When a surface Ru atom (bonded to 6 Al and 4 Ru, and to N of the adsorbate; 0.2 Å above the adsorbate-free surface's top heavy atom) beside intact adsorbed MeNH2 on clean RuAl(110) surface (adsorbate coverage of 1.00 per nm²) is calculated with r²SCAN on r²SCAN+rVV10 geometries, the Bader charge of Ru (ground state) is -1.50 e and the Bader charge of Ru (with the core hole, counting its charge) is -1.37 e.

When palladium at the zinc position in zinc oxide (ZnO) (total magnetic moment 2 μB for q = +2 and 3 μB for q = +1) is calculated with DD-r²SCAN (remark: a lower electronic state was found; from an extrapolated curve; such values missed their lab check), the relaxation energy (charge +2, from the geometry of charge +1) is 1.52 eV.